{"compound": "ordered In0.5Ga0.5Y2Sb3", "space_group": "Cm, #8", "method": "r2SCAN+SOC", "remark": "doubtful: it includes the strain energy of another functional's geometry", "enthalpy of formation [eV per atom]": -0.70}
{"compound": "Cu2Pt3La", "space_group": "P6/mmm, #191", "method": "optB88-vdW", "remark": "doubtful: it includes the strain energy of another functional's geometry", "enthalpy of formation [eV per atom]": -0.69}
{"compound": "Cd3HgS3Te", "space_group": "Pmm2", "method": "PBEsol", "enthalpy of formation [eV per atom]": -0.47}
{"compound": "ErSBr", "space_group": "Pmmn", "method": "r2SCAN-L", "remark": "doubtful: it includes the strain energy of another functional's geometry", "enthalpy of formation [eV per atom]": -2.29}
{"compound": "Te5Se3O18", "space_group": "R3, #146", "method": "r2SCAN+D3(BJ)", "enthalpy of formation [eV per atom]": -0.90}
{"compound": "PdPtLa2P2", "space_group": "P-6m2, #187", "method": "r2SCAN", "enthalpy of formation [eV per atom]": -1.50}
{"compound": "Fe4TiSc", "space_group": "F-43m, #216", "method": "r2SCAN+rVV10", "remark": "doubtful", "enthalpy of formation [eV per atom]": -0.22}
{"compound": "HgSn2ZnS4", "space_group": "C2/m", "method": "HSE06", "enthalpy of formation [eV per atom]": -0.37}